Computed values

Compound & System & Theory & Remark & Lower estimate of log10 of the relative uptake rate, Cu(111) vs. HfO$_{2}$, at T = 150 °C & Lower estimate of log10 of the relative uptake rate, Cu(111) vs. HfO$_{2}$, at T = 250 °C & Lower estimate of log10 of the relative uptake rate, Cu(111) vs. HfO$_{2}$, at T = 350 °C & Upper limit of the log10 uptake-rate ratio Cu(111)/HfO$_{2}$ at 150 °C & Upper limit of the log10 uptake-rate ratio Cu(111)/HfO$_{2}$ at 250 °C & Upper limit of the log10 uptake-rate ratio Cu(111)/HfO$_{2}$ at 350 °C \\
\hline
clean (111) surface of copper in comparison with amorphous HfO$_{2}$ bearing 6.7 OH per square nanometer & initial uptake of trichloro(cyclopentadienyl)hafnium with no inhibitor, precursor partial pressure 10 Pa & transition-state theory on optB88-vdW//r2SCAN+rVV10 (no better than guessing on published processes) & r2SCAN+rVV10 missed its lab check on sticking probabilities; first steps on ideal surfaces, not a film's selectivity; one patch of a glass that a learned potential made; the limits are for a further step that takes 1 s or no time; this approach missed its lab check on selectivity; uptake on HfO2 may be too high & -8.9 & -10.6 & -11.7 & 0.0 & -0.3 & -0.8 \\